formula, system, method, remark, result
"OH-terminated m-HfO2(-111) (terminal OH: 2.3 nm⁻², bridging OH: 2.3 nm⁻²)", "C atom (bonded to 2 H, C and S) of intact adsorbed BuSH, adsorption density 0.76 nm⁻²", r2SCAN+rVV10, -, bond length C-H 1.09 Å; bond length C-C 1.52 Å; bond length C-S 1.82 Å; height above the adsorbate-free surface's top heavy atom 1.7 Å
amorphous SiO2 with 4.1 Si-CH3 per nm², "C atom (in C7H6O; bonded to H, O and C, and to C of the surface) of reacted benzaldehyde (turned into C8H9O (with CH3 from the slab, on Si)), coverage 0.69 per nm²", r2SCAN+rVV10, "one small patch, and a learned potential made the glass; other products may be lower", bond length C-H 1.09 Å; bond length C-O 1.43 Å; bond length C-C 1.51 Å; bond length C-C (to the surface) 1.52 Å; height above the adsorbate-free surface's top heavy atom -1.0 Å
Ru(0001) (clean surface), "C atom (bonded to H and 2 C, and to Ru of the surface; one of 3 alike) of intact adsorbed aniline, adsorption density 0.99 nm⁻²", r2SCAN+rVV10, -, bond length C-H 1.09 Å; shortest bond length C-C 1.43 Å; longest bond length C-C 1.45 Å; bond length C-Ru (to the surface) 2.15 Å; height above the adsorbate-free surface's top heavy atom 2.2 Å
"Si(110) with a full monolayer of H, one bound to each top Si atom", "C atom (in C5H9O2; bonded to H and 2 C) of reacted acetylacetone (enol) (turned into C5H9O2 (with H from the slab, on Si)), adsorption density 0.80 nm⁻²", r2SCAN+rVV10, other products may be lower, bond length C-H 1.08 Å; shortest bond length C-C 1.34 Å; longest bond length C-C 1.50 Å; height above the adsorbate-free surface's top heavy atom 3.2 Å
"Al2O3(0001) (α phase, clean surface)", "C atom (in C4H10Ga; bonded to 3 H and C; C-C 1.54 Å) of reacted GaEt3 (split into C4H10Ga (on Al and O) and C2H5 (on Al)), adsorption density 0.73 nm⁻²", r2SCAN+rVV10, other products may be lower, bond length C-H 1.09 Å; height above the adsorbate-free surface's top heavy atom 3.1 Å
Mo(110) slab with a p(2×1) array of O adatoms in threefold-coordinated hollows (½ monolayer), "C atom (bonded to H, O and 2 C) of intact adsorbed AlMe2(OiPr), adsorption density 0.89 nm⁻²", r2SCAN+rVV10, "at best metastable, as a reacted form is lower", bond length C-H 1.09 Å; bond length C-O 1.49 Å; bond length C-C 1.51 Å; height above the adsorbate-free surface's top heavy atom 1.8 Å
gaseous diisopropylamine (HNiPr2), "C atom (bonded to 3 H and C; one of 4 alike), isolated molecule", r2SCAN+rVV10, -, bond length C-H 1.09 Å; bond length C-C 1.52 Å
hydroxylated (-111) face of monoclinic-phase ZrO2 bearing 4.5 bridging OH groups per square nanometer, "C atom (in C7H12HfNO; bonded to H, 2 C and Hf; one of 5 alike) of the adsorbed product of the step O-Hf(C5H5)(NMe2)2* + H2O → O-Hf(C5H5)(NMe2)(OH)* + HNMe2 (earlier: HfCp(NMe2)3 binds at O-H and loses NMe2 as HNMe2), adsorption density 0.75 nm⁻²", r2SCAN+rVV10, the product may have lower forms, bond length C-H 1.08 Å; shortest bond length C-C 1.41 Å; longest bond length C-C 1.42 Å; bond length C-Hf 2.56 Å; height above the adsorbate-free surface's top heavy atom 3.5 Å